With PET-OMAD-S (machine-learned potential), we obtain for intermetallic Rh2PdSn [I4/mmm] (remark: without LO-TO splitting) an ω_max(Γ) of 220 cm⁻¹.
Calculations on intermetallic Pt2PdCu3 [P4/mmm] with EAM (force field) (remark: without LO-TO splitting) yield an ω_max(Γ) of 241 cm⁻¹.
Calculations on strontium calcium mercury phosphide (SrCaHgP2) [Cmc21] with DFT-PBEsol (remark: without LO-TO splitting) yield an ω_max(Γ) of 281 cm⁻¹.
With PET-MAD-S 1.6 (machine-learned potential), we obtain for scandium zirconium antimonide (Sc5ZrSb6) [C2/m] (remark: without LO-TO splitting) an ω_max(Γ) of 224 cm⁻¹.
With MACE-MPA-0 (machine-learned potential), we obtain for Ca2CrSbO6 [P21/c] (remark: without LO-TO splitting) an ω_max(Γ) of 718 cm⁻¹.
Calculations on intermetallic BaPdAg2Ga4 [R-3m] with DFT-PBEsol (remark: without LO-TO splitting) yield an ω_max(Γ) of 168 cm⁻¹.
Calculations on scandium zirconium nitride (Sc4ZrN5) [Immm] with PET-MAD-S 1.6 (machine-learned potential) (remark: without LO-TO splitting) yield an ω_max(Γ) of 581 cm⁻¹.
With SevenNet-l3i5 (machine-learned potential), we obtain for hafnium tungsten titanium oxide (HfWTi2O8) [Cmmm] (remark: without LO-TO splitting) an ω_max(Γ) of 717 cm⁻¹.
Calculations on K4H3F [I4/mmm] with SevenNet-0+D3(BJ) (machine-learned potential) (remark: without LO-TO splitting) yield an ω_max(Γ) of 615 cm⁻¹.
With DFT-PBEsol, we obtain for Sc6Sb5Se [C2/m] (remark: without LO-TO splitting) an ω_max(Γ) of 243 cm⁻¹.
With PET-OMAD-S (machine-learned potential), we obtain for intermetallic Sr5Ca2 [C2/c] (remark: without LO-TO splitting) an ω_max(Γ) of 120 cm⁻¹.
Calculations on Pb4Cd2S3Se3 [C2/m] with DFT-PBEsol (remark: without LO-TO splitting) yield an ω_max(Γ) of 212 cm⁻¹.
With DFT-PBEsol, we obtain for calcium platinum phosphide (CaPtP) [P213] (remark: without LO-TO splitting) an ω_max(Γ) of 389 cm⁻¹.
With PET-MAD-S 1.6 (machine-learned potential), we obtain for intermetallic ScZr2Au6 [C2/m] (remark: without LO-TO splitting) an ω_max(Γ) of 216 cm⁻¹.
Calculations on intermetallic FeCo4Ga5 [P4/mmm] with DFT-PBEsol (remark: without LO-TO splitting) yield an ω_max(Γ) of 278 cm⁻¹.
With DFT-PBEsol, we obtain for intermetallic Mg3ZnIn2 [P4/mmm] (remark: without LO-TO splitting) an ω_max(Γ) of 209 cm⁻¹.
Calculations on MgCd3S3Se [Cm] with PET-OMAD-S (machine-learned potential) (remark: without LO-TO splitting) yield an ω_max(Γ) of 322 cm⁻¹.
With DFT-PBEsol, we obtain for intermetallic Zr4Ru [I4/m] (remark: without LO-TO splitting) an ω_max(Γ) of 212 cm⁻¹.
Calculations on intermetallic CaSn2Bi2 [Cmcm] with PET-MAD-S 1.6 (machine-learned potential) (remark: doubtful: it relaxed to a cell whose proportions differ from the given one's by over 8%; without LO-TO splitting) yield an ω_max(Γ) of 176 cm⁻¹.
Calculations on intermetallic Y4HfRh5 [P4/mmm] with DFT-PBEsol (remark: without LO-TO splitting) yield an ω_max(Γ) of 205 cm⁻¹.
Calculations on Mg2Pb3S3Se2 [R3m] with PET-OMAD-S (machine-learned potential) (remark: without LO-TO splitting) yield an ω_max(Γ) of 294 cm⁻¹.
Calculations on Zr2PdAl2 [P4/mbm] with SevenNet-l3i5 (machine-learned potential) (remark: without LO-TO splitting) yield an ω_max(Γ) of 382 cm⁻¹.
With DFT-PBEsol, we obtain for intermetallic Co2Cu2Al [I4/mmm] (remark: without LO-TO splitting) an ω_max(Γ) of 332 cm⁻¹.
Calculations on tin zinc oxide (Sn2ZnO3) [Pmmn] with DFT (LDA) (remark: without LO-TO splitting) yield an ω_max(Γ) of 563 cm⁻¹.